First-principles data

Task: estimate the hybrid DFT (HSE06) result for Re on Zr's site in free-standing monolayer ZrNCl (β) (remark: r2SCAN+rVV10 and HSE06 give different structures; such sites, shapes and spins missed their lab check).
Answer: shortest Re–N bond length, charge state 0 2.07 Å and Bader partial charge on the Re atom, cell charge 0 1.82 e

Task: estimate the hybrid DFT (HSE06) result for Re on Al's site in wurtzite AlN [P63mc].
Answer: d_min(Re–N), q = +4 1.81 Å, Re off-site displacement, q = +4 0.03 Å, d_min(Re–N), q = +3 1.85 Å, Re off-site displacement, q = +3 0.08 Å, d_min(Re–N), q = +2 1.91 Å and Re off-site displacement, q = +2 0.12 Å